Computed values

Within optB88-vdW//rev-vdW-DF2, the SiF(a) → F(a) + Si(a) dissociation step on the Rh(100) facet (remark: the same calculation in rev-vdW-DF2 missed its lab check) is found to have an activation energy from the adsorbed reactant of 2.09 eV.
Within RPBE//rev-vdW-DF2, CH3CH(CH3)OH(ads) → CH3CH(CH2)OH(ads) + H(ads) on Mo(110) at a C6H6 precoverage of 1.7 nm⁻² (periodic surface cell of 1.75 square nanometres) (remark: the reactant is unbound in this method, so this means little) is found to have an activation energy from the adsorbed reactant of 1.20 eV.
(CH3)2NNH2(ads) → CH3N(CH2)NH2(ads) + H(ads) on Ru(0001) at a C2H5 precoverage of 4.9 nm⁻² (periodic surface cell of 1.02 square nanometres) was studied in optB88-vdW//rev-vdW-DF2 (remark: the same calculation in rev-vdW-DF2 missed its lab check on clean surfaces' barriers; the layer has a lower arrangement that the search missed; the search may have missed a lower arrangement of the layer), where its activation energy from the adsorbed reactant equals 0.86 eV and its change in apparent activation energy relative to the clean surface, both measured from the gas phase equals 1.00 eV.
the reaction Ru(dmbd)(CO)3* → Ru(dmbd)(CO)2* + CO* on Al-terminated RuAl(100) precovered with 16.1 H per nm² (1.61 nm² cell, dmbd: 2,3-dimethylbutadiene) was studied in r2SCAN+rVV10//rev-vdW-DF2 (remark: the same calculation in rev-vdW-DF2 missed its lab check on clean surfaces' barriers; the barrier may be too high, as the path starts above the reactants' lowest state; the saddle has no imaginary mode on a rigid slab), where its activation energy from the adsorbed reactant equals 0.93 eV, its transition-state energy relative to the gas-phase reactant equals -1.87 eV and its change in apparent activation energy relative to the clean surface, both measured from the gas phase equals -1.38 eV.
Within RPBE//rev-vdW-DF2, the reaction Ni(acac)2* → Ni(CH3C(O)CHC(CH2)O)(acac)* + H* on Ni/Si-terminated NiSi(111) precovered with 2.6 N(CH3)2 per nm² (1.54 nm² cell, acac: acetylacetonate) (remark: the layer rearranges into a higher form than its reference, and a lower one may exist; an adsorbed state may be short-lived; a lower path, on which other bonds change too, may exist; only an estimate, as no saddle converged; the reactant is unbound in this method, so this means little) is found to have an activation energy from the adsorbed reactant of 1.75 eV.
Within rev-vdW-DF2, OCHCC(O)O* dissociation into CC(O)O* and HCO* on Ir(100) (remark: this method missed its lab check) is found to have an activation energy from the adsorbed reactant of 1.12 eV.
Within rev-vdW-DF2, surface reaction SiH3N(CH3)2* → N(CH3)2* + SiH3* over Si-terminated tetragonal MoSi2(112) pre-covered by 14.5 F atoms per square nanometre (periodic surface cell of 1.24 square nanometres) (remark: this method missed its lab check on clean surfaces' barriers; the surface itself rearranges; the layer has a lower arrangement that the search missed; the barrier may be too high, as the path starts above the reactants' lowest state; the layer rearranges into a higher form than its reference, and a lower one may exist; may include a further rebuilding of the surface) is found to have an activation energy from the adsorbed reactant of 2.80 eV.
the cleavage of CF3CCHC(CF3)O* into CF3CCHC(CF2)O* and F* on the Al/Cu-terminated (101) surface of θ-phase CuAl2 was studied in r2SCAN+rVV10//rev-vdW-DF2 (remark: the same calculation in rev-vdW-DF2 missed its lab check), where its activation energy from the adsorbed reactant equals 0.16 eV.
Within optB88-vdW//rev-vdW-DF2, the surface dissociation step SiCl2F2* + * → SiClF2* + Cl* on Co/Si-terminated CoSi2(110) (remark: the same calculation in rev-vdW-DF2 missed its lab check) is found to have an activation energy from the adsorbed reactant of 0.61 eV and a transition-state energy relative to the gas-phase reactant of 0.17 eV.
the elementary step WO2Cl2* → WOCl2* + O* on tetragonal WSi2(112) (Si termination) with N(CH3)2 pre-adsorbed at 4.0 per nm² (periodic surface cell of 1.24 square nanometres) was studied in optB88-vdW//rev-vdW-DF2 (remark: the same calculation in rev-vdW-DF2 missed its lab check on clean surfaces' barriers; the surface itself rearranges; the layer rearranges into a higher form than its reference, and a lower one may exist), where its activation energy from the adsorbed reactant equals 0.86 eV and its change in apparent activation energy relative to the clean surface, both measured from the gas phase equals 1.20 eV.
Within rev-vdW-DF2, the reaction CH2C(CH)CH2* → CH2C(C)CH2* + H* on Al-terminated Ni2Al3(10-11) (remark: this method missed its lab check) is found to have an activation energy from the adsorbed reactant of 1.70 eV.
Within r2SCAN+rVV10//rev-vdW-DF2, H–O bond scission of OH* to H* + O* over the Hf/N termination of HfN(100) (remark: the same calculation in rev-vdW-DF2 missed its lab check; the barrier may be too low, as DFT didn't follow the whole path) is found to have an activation energy from the adsorbed reactant of 1.47 eV.